Computed values

[r2SCAN meta-GGA] Mn2PtAg in P4/mmm: G = 72 GPa, Young's modulus E = 180 GPa
[r²SCAN+U] NaAl7Cr7Sb8TeO48 in Cmm2: G = 111 GPa, Young's modulus E = 285 GPa
[r²SCAN+U] Na2Ni3O7 in P-1: G = 38 GPa, Young's modulus E = 100 GPa
[r2SCAN meta-GGA] TaMnAl5Si in P4/mmm: G = 81 GPa, Young's modulus E = 199 GPa
[r2SCAN meta-GGA] hexagonal WSi2 in P6222: G = 166 GPa, Young's modulus E = 404 GPa; vs experiment: WSi2 (I4/mmm): shear modulus 204 GPa, Young's modulus 468 GPa
[r2SCAN meta-GGA] Re7NiSi8 in R3: G = 113 GPa, Young's modulus E = 294 GPa
[r2SCAN meta-GGA] Sm2O2(CO3) in Cmcm: G = 61 GPa, Young's modulus E = 159 GPa
[r2SCAN meta-GGA] Y2ZnF8 in P21/c: G = 40 GPa, Young's modulus E = 104 GPa
[r2SCAN meta-GGA] Sr3YAlNb4SiO14 in P21: G = 51 GPa, Young's modulus E = 134 GPa
[r²SCAN+rVV10] Mg17Sb4Te11 in Imm2: G = 15 GPa, Young's modulus E = 39 GPa
[r²SCAN+rVV10] VO2 in P21/c: G = 67 GPa, Young's modulus E = 176 GPa
[r2SCAN meta-GGA] MgTi2N3 in P-3m1: G = 184 GPa, Young's modulus E = 440 GPa